With r2SCAN, we obtain for neutral Pd on the Zn site in cubic ScPdAuZn (F-43m, #216) (32-atom cell, chemical potentials of the pure elements) a defect formation enthalpy ΔHf of -0.10 eV.
Calculations on a neutral Pd-site vacancy in rhombohedral Sc4Pd2NiZn (R-3m, #166) (32-atom cell, chemical potentials of the pure elements) with r2SCAN yield a defect formation enthalpy ΔHf of 2.29 eV.